Ru thermal ALD on a substrate of Ru(0001) (pulse sequence: Ru(1,5-COD)(CO)$_3$, NH$_3$, H$_2$), doses: 10 Pa for 2 s then 100 Pa for 10 s then 100 Pa for 10 s, with 5 s purges, cod: 1,5-cyclooctadiene; a mean-field microkinetic model on RPBE//rev-vdW-DF2 (worse than guessing on published processes) (remark: this model missed its lab check; the model has no sink for the precursor's carbon, so any that stays limits growth; no growth of Ru, with solid C favoured; that may be false, as this functional puts deposition too far uphill); net Ru loading per cycle at T = 200 °C 0.00 atoms/nm²; net Ru loading per cycle at T = 300 °C 0.00 atoms/nm²